First-principles data

| compound | system | theory | remark | result |
|---|---|---|---|---|
| adsorbate-free Co (0001) facet | surface Co atom (bonded to 9 Co, and to Ga of the adsorbate; level with the adsorbate-free surface's top heavy atom; one of 3 alike) beside the adsorbed product of the step GaMe3 → GaMe2* + Me*, θ = 1.19 nm⁻² | r²SCAN+rVV10 | the product may have lower forms | shortest bond length Co-Co 2.41 Å; longest bond length Co-Co 2.50 Å; bond length Co-Ga (to the adsorbate) 2.48 Å |
| product complex of the gas-phase ligand exchange PtH2(CH3)Cp + AlH3 → PtH3Cp + AlH2(CH3) | total electron spin 0 | ωB97M-V//ωB97X-D3(BJ) | not checked against measurements | enthalpy at 298 K relative to the separated reactants -120.7 kJ/mol |
| the gas-phase ion-pair formation e⁻ + SiEt4 → SiEt3⁺ + C2H5⁻ + e⁻ | - | CCSD(T)//ωB97X-D3(BJ) | not checked against measurements | thermochemical threshold energy at 0 K 10.06 eV |
| Si$_{2}$Cl$_{6}$(ads) → SiCl$_{2}$SiCl$_{3}$(ads) + Cl(ads) on Mo$_{3}$Si(110) (Si termination, I precoverage 5.2 nm⁻²) | surface cell area 1.35 nm² | harmonic transition-state theory on RPBE//rev-vdW-DF2 | a lower path may have been missed; only an estimate, as no saddle converged; may be too fast, as any rise to the separated fragments isn't counted; the reactant is unbound in this method, so this means little | log10 of the forward rate constant in s⁻¹ (200 °C) -7.1; log10 of the forward rate constant in s⁻¹ (300 °C) -3.8; log10 of the forward rate constant in s⁻¹ (400 °C) -1.5 |
| amorphous Ga-Zn-O with Ga:Zn = 1:2 | O atom (bonded to 1 Ga and 2 Zn; 2.85 Å from the defect) at interstitial H (charge -1; as a hydroxyl; nearest metals Ga at 2.3 Å, Zn at 2.4 Å, Ga at 2.6 Å, Ga at 2.7 Å and Zn at 2.8 Å) | DFT-r2SCAN | not checked against measurements; a learned potential made the glass; it may ionize in a larger cell; metals trap two of the electrons, and in HSE06 such forms are almost never as stable as charge +1; without the cell's charged background, about 0.2 eV higher per unit of positive charge; with the core hole its sign may differ | initial-state O 1s binding-energy shift (relative to its element's mean in the defect-free film) -0.24 eV; initial-state O 1s binding-energy shift (relative to the same atom without the defect) -0.33 eV |
| gaseous NbF5(PMe3) | name: pentafluoro(trimethylphosphine)niobium | ωB97X-D3(BJ) | - | zero-point energy 3.452 eV |
| cobalt interstitial in amorphous La$_{2}$Hf$_{2}$O$_{7}$ | for q = +2, averaged over cells with only the lowest-energy site of each counted | DFT-r2SCAN | this method missed its lab check; a learned potential made the glass | distance from Co to its nearest atom 1.92 Å |
| Mo-site Ti in amorphous Mo$_{2}$C | unweighted average over sites | PBEsol on r²SCAN geometries | not checked against measurements; a learned potential made the glass | substitution energy (against bulk Ti and bulk Mo) -1.04 eV |